With N12, we obtain for GaGe2Sb [I-42d] a density of states N(E) averaged over approximately E_F ± 0.2 eV of 0.028 states/eV per atom.

Calculations on ordered Hg0.5Zn0.5Se [P-4m2] (under 4.5 GPa pressure) with r²SCAN yield a cell parameter a of 4.065 Å, a lattice constant c of 5.880 Å, a mass density of 7.246 g/cm^3, a nearest-neighbor distance averaged over all atoms of 2.463 Å, a d_min(Se–first shell) of 2.414 Å and a longest Se bond length in the first coordination shell of 2.609 Å.

Calculations on zircon gadolinium orthovanadate with PBE0 yield a calculated bandgap of 5.3 eV.

With HSE06, we obtain for CuIn2PSe2 [I-4m2] a V/N of 25 A^3/atom.

With r2SCAN+D3(BJ), we obtain for HfRe3S6Te2 [P3m1] (remark: without LO-TO splitting) a highest phonon wavenumber at q = 0 (without LO–TO splitting) of 399 1/cm.

With r²SCAN, we obtain for LuScO3 (lutetium scandium oxide) [P2_1/m] a calculated E_g^dir of 4.764 eV.

Calculations on CaBeSbH [P3m1] with TASK yield a calculated E_g^dir of 2.527 eV.

Calculations on Be3Se2Te3Zn2 [R3m] with r²SCAN (remark: without LO-TO splitting) yield a highest phonon wavenumber at q = 0 (without LO–TO splitting) of 523 1/cm.

Calculations on Ag2B2SeTe3 [C2] ((001) plane strained biaxially by -1.5%) with HSE06 yield a calculated E_g^dir of 1.675 eV.

Calculations on PtS2 (platinum disulphide) [P6_3mc] with HSEsol yield a calculated E_g^dir of 1.841 eV.

With PBEsol, we obtain for ZrAgPdAl [F-43m] (remark: without LO-TO splitting) a highest phonon wavenumber at q = 0 (without LO–TO splitting) of 229 1/cm.

With rVV10, we obtain for SeV2 [P4/nmm] a V/N of 16 A^3/atom.

With HSE06, we obtain for AuPdTi [I4mm] ((110) plane strained biaxially by -1%) a V/N of 16 A^3/atom.

With PBEsol, we obtain for La3Sn [Pm-3m] a λ_e-ph of 1.324 and an electronic mean free path at T = 300 K of 1.595 nm.

Calculations on ClCsI3KPd [Pm] with PBEsol yield an E_form of -1.2 eV/atom.

Calculations on ordered GaSb0.5P0.5 [I-42d] with GW (G₀W₀@PBEsol) yield a calculated E_g^dir of 1.529 eV.